## Cr4Cd2SrBaO16 [P-4m2]
PBEsol results
highest Γ-point phonon frequency of the simulation cell: 970.5 cm^-1